Calculated properties

At the linear response in r2SCAN level, ErB2C2 [P4/mbm] shows an electron-phonon coupling λ of 0.52.
At the DFT (r2SCAN) level, tetragonal MnCuAs [P4/nmm] shows a root-mean-square Fermi velocity of 4.58 10⁵ m/s.
At the r2SCAN+rVV10 level, CuGe2P3 [Cc] shows a magnetic moment of 0.00 μB per atom.
According to DFT (r2SCAN), InAlO3 [R-3] has an electron effective mass of 0.31 electron masses.
At the rev-vdW-DF2 level, YAlSe3 [C2/m] shows a magnetic moment of 0.00 μB per atom.
At the HSE06, of the electrons alone, at long wavelengths level, fergusonite YNbO4 [C2/c] shows a birefringence of 0.106 and a refractive index of 2.054.
At the hybrid DFT (HSE06) level, LiAlF4 [P4/mmm] shows a calculated band gap of 7.69 eV.
At the linear response in PBEsol level, LaRePO [P4/nmm] shows an electron-phonon coupling λ of 0.77.
According to r2SCAN+rVV10, BaMg4Hg5 [P4/mmm] has a density of 9.08 g/cm³, an energy above competing phases of 45 meV/atom, a cohesive energy of 1.63 eV/atom and a states at Fermi level of 0.29 per eV per atom.
According to DFT (PBE), BaLuCuSe3 [Cmcm] has a volume of 25.5 Å³ per atom.
According to r2SCAN+rVV10 with independent particles and r2SCAN+rVV10's gap, where absorption reaches 1 per μm, CsAuSe [Cmcm] (gap: own, wavelength: 589, thickness: 500) (remark: by direct transitions alone, 0.36 eV above the indirect gap) has a photon energy at which absorption reaches 1 per μm of 2.39 eV.
At the DFT (PBEsol) level, AgAl2 [I4/mmm] (wavelength: 633, thickness: 10) shows a least plasma energy over polarisations of 9.24 eV, a ratio of the second-greatest to the greatest of the three principal plasma energies of 1, a reflectance at 633 nm of 75 %, a plasmonic quality −ε1/ε2 at 633 nm of 0.96, a lightness L* of 92 and a redness a* of -2.